Simulation summary

1. Zr3InN2 [P63/mmc]: DFT-LDA electronic DOS in a window of about ±0.4 eV centered on the Fermi energy 0.500 states/eV per atom
2. Ca2PtGe2 [C2/m], neutral Ca vacancy (8-fold site), 30-atom cell: optB88-vdW electronic DOS in a window of about ±0.4 eV centered on the Fermi energy 0.485 states/eV per atom
3. Ti₂VMo₅N₄ [#25], neutral titanium on the molybdenum site (site 1 of 5), 24-atom cell: HSEsol electronic DOS in a window of about ±0.4 eV centered on the Fermi energy 0.384 states/eV per atom
4. Sc₃As₂Te [#194], neutral tellurium on the scandium site (next to 3 As and 3 Te), 48-atom cell: HSE12 electronic DOS in a window of about ±0.4 eV centered on the Fermi energy 0.255 states/eV per atom